First-principles data

crystal & space group & case & theory & remark & result \\
\hline
InGeSb & P6_3mc, No. 186 & - & rSCAN & - & formation energy 0.1 eV/atom \\
KIn4 & I4/mmm, No. 139 & - & DFT (r2SCAN) & - & density of states within about 0.2 eV of the Fermi level 0.264 states/eV per atom; Drude plasma energy (mean over directions) 4.628 eV; Drude plasma energy (in the basal plane) 5.356 eV; Drude plasma energy (along c) 2.622 eV; resistivity times mean free path, ρλ (mean over directions) 24.02 10⁻¹⁶ Ω m²; resistivity times mean free path, ρλ (in the basal plane) 18.14 10⁻¹⁶ Ω m² \\
RbGaO2 & I-42d, No. 122 & - & DFT (PBEsol) & - & bulk modulus 68 GPa \\
ZrAg2In & P4mm, No. 99 & - & hybrid DFT (HSE06) & - & calculated band gap 0.0 eV \\
YPtAuAg & I-4m2, No. 119 & uniaxial [001] strain of +1%, laterally clamped & MS-PBEl & - & calculated band gap 0.0 eV \\
Mg2BeHgTe4 & P-42m, No. 111 & - & MACE-MPA-0 (machine-learned potential) & - & transverse speed of sound in a polycrystal 1.712 km/s; elastic Debye temperature 180.3 K \\
WC-type RuB & - & (10-10) plane strained biaxially by +2%, remaining dimensions unchanged & SG4 & without LO-TO splitting & highest zone-center phonon frequency 521 cm-1 \\
Nb2Co2GaSb & I-42d & - & DFT (PBEsol) & doubtful & mean electron effective mass 0.27 m_e \\
HgMg3S2Se2 & Pmm2, No. 25 & - & DFT (PBEsol) & - & volume 25 Å³/atom \\
IrNiSi4 & R-3m, No. 166 & - & TPSS & - & density of states within about 0.2 eV of the Fermi level 0.224 states/eV per atom \\
Rb3K3TeS2Se3 & R3, No. 146 & uniaxial strain ε = -0.75% along [1-100] & DFT (r2SCAN) & - & lowest optical phonon at the zone centre (negative if imaginary) 43.92 cm⁻¹ \\
Ru2RhCo & P2/m, No. 10 & - & DFT (r2SCAN) & - & phonon-limited resistivity at 300 K 9 μΩ cm \\
Ti3Mo2Pt & P4/mmm, No. 123 & - & hybrid DFT (HSE06) & - & calculated band gap 0.0 eV \\
ZrAgCd2 & P4/mmm, No. 123 & in the unit cell of ZrAgIn2 & DFT (r2SCAN) & - & mean distance to the nearest neighbour 3.062 Å; mean distance from the Cd site to its 12 nearest neighbours 3.087 Å \\
TiTa2W & C2, No. 5 & - & optB86b-vdW & - & calculated band gap 0.0 eV \\
V2MoMn & F-43m, No. 216 & - & DFT (r2SCAN) & - & volume 13 Å³/atom \\